full-Heusler FeCo2Ge, Au_Ge, 1-in-8 replacement / DFT-PBEsol / density of states within about 0.4 eV of the Fermi level: 0.972 states/eV per atom / spin polarisation near the Fermi level: -59.03 % / net spin moment of the cell: 43.05 μB / largest spin moment on one atom: 2.858 μB
UBC (Cmcm), (100) surface, 9.0 Å film / hybrid DFT (HSE06) / work function: 3.3 eV